formula	space group	case	theory	remark	hole eff. mass (directional harmonic avg.) [m_e]
Lu₂ZnPtO₆	C2/m	-	PBEsol	-	1.557
Ge6Se5Te	C2/m	-	BEEF-vdW	doubtful: the gap is so narrow that the bands may be inverted	0.081
wurtz-stannite AgCd₂GaS₄	-	under biaxial strain of -4.5% in the (001) plane	TASK	-	0.656
In3Al3P2As4	P3m1	-	PBEsol+D3(BJ)	-	0.164